HfAl₂O₅ in non-crystalline form, reaction Hf-O + HBr → Hf-Br + H-O of one molecule with one Hf-O bond, at one 2.96 Å bond picked as typical, with the attacked Hf bonded to 6 O, and the leaving O to 3 Al at angles of 74°, 77° and 136° to the bond, in the product by r2SCAN+rVV10 (remark: a learned potential made the glass; other bonds change too; the molecule falls apart with no barrier; the search may have missed a lower form) => QTAIM charge of the attacked Hf center 2.54 e, QTAIM charge of the leaving O atom -1.53 e, Bader charge on the Br atom of the molecule -0.68 e, QTAIM charge of the transferred H atom 0.60 e
HfSiO₄ in non-crystalline form, reaction Hf-O + H2S → Hf-SH + H-O of one molecule with one Hf-O bond, at one 1.97 Å bond picked for a low product, with the attacked Hf bonded to 6 O, and the leaving O to 2 Hf at an angle of 107° to the bond, before the molecule comes by r2SCAN+rVV10 (remark: a learned potential made the glass) => QTAIM charge of the attacked Hf center 2.64 e, QTAIM charge of the leaving O atom -1.21 e
Hf₂Si₂O₅N₂ in non-crystalline form, reaction Hf-O + HCl → Hf-Cl + H-O of one molecule with one Hf-O bond, at one 1.97 Å bond picked as typical, with the attacked Hf bonded to 4 O and 2 N, and the leaving O to 2 Hf at an angle of 132° to the bond, in the product by r2SCAN+rVV10 (remark: a learned potential made the glass; other bonds change too; the molecule falls apart with no barrier; the attacked bond doesn't fully break) => QTAIM charge of the attacked Hf center 2.57 e, QTAIM charge of the leaving O atom -1.32 e, Bader charge on the Cl atom of the molecule -0.67 e, QTAIM charge of the transferred H atom 0.65 e